Crystal & Space group & System & Functional & one-dimensional root-mean-square displacement of gallium at 298 K from r2SCAN [Å] \\
\hline
CaCu$_2$Ga & P6$_3$/mmc & element: Ga & r2SCAN, harmonic & 0.108 \\